{"compound": "Ba2CeBe2As4", "space_group": "C2/m", "method": "r²SCAN+rVV10", "band centre from the valence band top (filled shells, As 4s) [eV]": -9.93, "electrons per atom (filled shells, As 4p)": 4.0, "band centre from the valence band top (filled shells, As 4p) [eV]": -1.93}
{"compound": "Ag2SSe3Y2", "space_group": "Cm, #8", "method": "DFT (r2SCAN)", "band centre from the valence band top (filled shells, S 3p) [eV]": -3.15}
{"compound": "Ba3CeMgS6", "space_group": "R-3c, #167", "method": "r²SCAN+rVV10", "band centre from the valence band top (filled shells, S 3p) [eV]": -1.33}
{"compound": "RbTlCuCl4", "space_group": "P21/m", "method": "r²SCAN+U+rVV10", "band centre from the valence band top (filled shells, Cu 3d) [eV]": -3.45, "electrons per atom (filled shells, Cl 3p)": 5.6, "band centre from the valence band top (filled shells, Cl 3p) [eV]": -1.66}
{"compound": "KBiGe2Cl8", "space_group": "P-1", "method": "r²SCAN+rVV10", "band centre from the valence band top (filled shells, Ge 4s) [eV]": -5.44, "electrons per atom (filled shells, Ge 4p)": 1.6, "electrons per atom (filled shells, Cl 3p)": 5.4, "band centre from the valence band top (filled shells, Cl 3p) [eV]": -2.30}
{"compound": "Ag2PRbSSe3", "space_group": "Cm, #8", "method": "r²SCAN+rVV10", "band centre from the valence band top (filled shells, Se 4p) [eV]": -3.05, "electrons per atom (filled shells, S 3p)": 4.7, "band centre from the valence band top (filled shells, S 3p) [eV]": -3.55}
{"compound": "Hg2I2PbS2", "space_group": "P4/mbm, #127", "method": "r²SCAN+rVV10", "band centre from the valence band top (filled shells, S 3p) [eV]": -2.56, "electrons per atom (filled shells, I 5p)": 5.5, "band centre from the valence band top (filled shells, I 5p) [eV]": -1.35}
{"compound": "RbPbZnBr5", "space_group": "C2/c", "method": "r²SCAN+rVV10", "band centre from the valence band top (filled shells, Zn 3d) [eV]": -5.96, "electrons per atom (filled shells, Br 4p)": 5.6, "band centre from the valence band top (filled shells, Br 4p) [eV]": -1.75}